Computed values

At the GAM level, PdRu6Sn4 [P3m1] shows a density of states within about 0.4 eV of the Fermi level of 0.881 states/eV per atom, a spin polarisation near the Fermi level of -11.66 % and a largest spin moment on one atom of 1.298 μB.
According to DFT-r2SCAN, BaZnO2 [P3121] has a formation energy of -2.30 eV/atom.